Calculated properties

Cd2YPO6 (R-3); vdW-DF-cx; calculated energy gap: 2.0 eV